First-principles data

Q: What does PBE+D3(BJ) give for Sb substituting for Zr in HfZr2S6 (C2/m) (16.7% Sb)?
A: The lattice constant a is 13.06 Å, the lattice constant b is 3.638 Å, the lattice constant c is 8.512 Å, the mean distance from the doped site to its 6 nearest neighbours is 2.590 Å and the change in volume per atom is 0.913 %.

Q: What does DFT-PBE give for Re incorporated on the W sublattice (next to 6 Ge and 4 Si) in WSiGe (#59) (1 of 8 replaced)?
A: The lattice constant a is 3.276 Å, the lattice constant b is 8.058 Å, the lattice constant c is 6.593 Å, the mean distance from the doped site to its 10 nearest neighbours is 2.697 Å and the change in volume per atom is -0.295 %.